At the DFT-r2SCAN level, Ni6Pt5 (space group No. 1) shows a stiffness coefficient c24 of 7.5 GPa, a stiffness coefficient c25 of -14.4 GPa, a stiffness coefficient c26 of 22.5 GPa, a stiffness coefficient c34 of 9.4 GPa, a stiffness coefficient c35 of 28.9 GPa and a stiffness coefficient c36 of -11.7 GPa. According to DFT-r2SCAN, CoNi2InB (space group P4/mmm) has a magnitude of the Ni quadrupole coupling constant of 4.70 MHz, a max. NQR freq. (Ni) of 2.48 MHz, an indium electric field gradient (Vzz) of 2.66 ×10²¹ V/m², a quadrupole asymmetry parameter for indium of 0.00, a magnitude of the In quadrupole coupling constant of 49.7 MHz and a max. NQR freq. (In) of 8.29 MHz. According to r²SCAN+rVV10, RbSeH (space group P21/m) has a ΔE_hull of 14 meV per atom, an E_coh per atom of 2.78 eV/atom and a density of 3.25 g/cc. According to DFT-r2SCAN, Gd2Ag2SeS3 (space group No. 8) has an electron effective mass me* at 30° from c of 0.36 m0, an effective electron mass at 7° to the [101] direction of 0.42 m0 and an electron effective mass along [010] of 0.70 m0. At the DFT-r2SCAN level, SrCoIrP2 (space group No. 119) shows a magnitude of the Co quadrupole coupling constant of 35.3 MHz, a max. NQR freq. (Co) of 7.57 MHz, a phosphorus electric field gradient (Vzz) of -2.22 ×10²¹ V/m² and a quadrupole asymmetry parameter for phosphorus of 0.42. At the r²SCAN+U+rVV10 level, Cr(NH3)4ICl2 (space group C2/m) shows a linear pressure coefficient of Eg of 60.4 meV/GPa, a calculated change in band gap per unit volumetric strain of -1.04 eV, a calculated derivative of the smallest direct gap with respect to ln V of -1.18 eV, a d ln M/d ln V of 0.03 and a B of 17.2 GPa. At the r²SCAN with spin–orbit coupling level, C12H16NiO2S8 (space group No. 2) shows a magnitude of the valence-band spin splitting of 0.00 meV, a spin-splitting parameter α of the valence band of 0.00 eV Å, a conduction-electron spin splitting of 0.00 meV and a CB spin-splitting coefficient α of 0.00 eV Å. At the DFT-HSE06 level, CsPaCl14 (space group No. 1) shows a calculated band gap of 2.64 eV.